Computed values

With r2SCAN+rVV10, we obtain for the etch step *Ga + *NH2 + HBr(g) → *Ga-Br + NH3(g) (HBr turning NH2 into NH3; once the site has reacted with 2 HBr) on clean GaN(10-10) surface (in-plane cell area of 0.99 nm²) a shift in the out-of-plane dipole per cell relative to the pre-step surface (positive toward vacuum, after reaction and loss of any volatile product) of -0.04 e Å. With r2SCAN+rVV10, we obtain for the etch step *AsH2 + *AsH → *As + AsH3(g) (AsH3 forming from AsH2 and a neighbouring AsH; once the site has reacted with 3 HCl) on clean In$_{0.5}$Ga$_{0.5}$As(110) surface (in-plane cell area of 1.46 nm²) (remark: other bonds change too; the alloy is an ordered stand-in; the product's form varies between like surfaces) a shift in the out-of-plane dipole per cell relative to the pre-step surface (positive toward vacuum, after reaction and loss of any volatile product) of -0.08 e Å. Calculations on the etch step H(g) → H (on the site's neighbour Si), with the surface's Si-Si parted (the first reaction of H• near the Sn-Si back bond of (*Si)2(*SiH)SnH; Sn in place of the reacting Si atom) on Si(100)-2×1 with the dangling bond of every dimer atom saturated by one H (in-plane cell area of 1.18 nm²) with r2SCAN+rVV10 yield an outward supercell dipole with surface-bound products minus that of the starting surface of -0.08 e Å.